Computed values

Task: estimate the r2SCAN+rVV10 result for Hf$_{0.75}$Zr$_{0.25}$O$_{2}$ with the monoclinic P21/c structure and 6.25% cationic substitution by Ge (σ = 0, single SQS configuration, Hf$_{23}$Zr$_{7}$Ge$_{2}$O$_{64}$) (remark: not checked against measurements).
Answer: bulk modulus K (VRH) 216 GPa and shear modulus (Voigt–Reuss–Hill average) 94 GPa

Task: estimate the DFT (r2SCAN) result for polar orthorhombic (Pca21) HfO2 with Ba on 6.25% of the cation sites and W on 6.25% of the cation sites (stress-free, one quasi-random Hf28Ba2W2O64 cell) (remark: not checked against measurements; uncertain, as one strain is very soft).
Answer: bulk modulus K (VRH) 146 GPa and shear modulus (Voigt–Reuss–Hill average) 81 GPa

Q: What does r2SCAN+rVV10 give for tetragonal ZrO$_{2}$:S (P42/nmc), 1.56% anion-site substitution (Zr$_{32}$O$_{63}$S supercell, cell shape and volume relaxed to zero stress) (remark: not checked against measurements; the tetragonal cell is distorted, and is tetragonal only on average)?
A: The bulk modulus K (VRH) is 170 GPa and the shear modulus (Voigt–Reuss–Hill average) is 59 GPa.

Task: estimate the r2SCAN+rVV10 result for polar orthorhombic ZrO$_{2}$ (space group Pca2_1) with 12.5% of the cations replaced by La and 6.25% by Mo (σ = 0, single SQS configuration, Zr$_{26}$La$_{4}$Mo$_{2}$O$_{64}$) (remark: not checked against measurements; uncertain, as one strain is very soft).
Answer: bulk modulus K (VRH) 168 GPa and shear modulus (Voigt–Reuss–Hill average) 79 GPa

Q: What does r2SCAN+rVV10 give for polar o-ZrO$_{2}$ with 18.8% of the cations replaced by Tb and 4.69% of the O sites left vacant as compensation (σ = 0, single SQS configuration, Zr$_{26}$Tb$_{6}$O$_{61}$) (remark: not checked against measurements; the polar phase is strongly distorted; a more distorted form of the stress-free polar phase is lower)?
A: The bulk modulus K (VRH) is 195 GPa and the shear modulus (Voigt–Reuss–Hill average) is 80 GPa.